* Li$_8$Bi$_2$PdO$_{10}$ (space group C2/m): r2SCAN meta-GGA Bader charge on O -1.31 e
* SbBO$_3$ (space group P2$_1$2$_1$2$_1$): r²SCAN+rVV10 volume per atom 12.9 Å^3/atom
* NaMnSi2O6 (space group C2/c): HSE06 hybrid DFT theoretical direct band gap 2.99 eV
* orthorhombic KMnO₂ (space group Cmcm, No. 63): r²SCAN+rVV10 compression modulus 44 GPa
* Cu$_2$ZrCl$_6$ (space group R$\bar{3}$): HSE06+D3 theoretical E$_{gap}$ 3.04 eV
* Re$_2$O(PO$_4$)$_2$F (space group C2): r2SCAN meta-GGA density 5.82 g/cm^3, cohesion energy 5.47 eV atom⁻¹
* WMoC (space group P2$_1$3): DFT (PBE) density 13.06 g/cm^3, cohesion energy 7.36 eV atom⁻¹, electronic density of states at the Fermi level N(E$_F$) 0.67 per eV per atom
* TiCCl$_4$F$_4$ (space group P$\bar{1}$): r²SCAN+rVV10 density 2.34 g/cm^3, cohesion energy 4.07 eV atom⁻¹
* W4CoB3 (space group I4/mcm): r2SCAN meta-GGA volume per atom 11.0 Å^3/atom
* germanium dioxide (GeO$_2$) (space group P$\bar{3}$m1): HSE06 hybrid DFT theoretical direct band gap 5.33 eV [measured: GeO2 (rutile, P42/mnm): band gap 4.68 eV]
* Na2CaPbO4 (space group P2/c): DFT (PBE) volume per atom 14.0 Å^3/atom
* sodium tetrafluoroaluminate (NaAlF$_4$) (space group Cmcm): r2SCAN meta-GGA compression modulus 75 GPa